First-principles data

A Zn atom (bonded to 4 O at 1.93 to 2.00 Å) in melt-quenched amorphous InGaZnO<sub>4</sub> (quench rate 270 K/ps) (sample 4, generated by quenching, no defect introduced) was studied in r²SCAN (remark: such values missed their lab check; a learned potential made the glass), where its quadrupole coupling C_Q of ⁶⁷Zn equals 32.2 MHz and its field-gradient asymmetry η equals 0.20.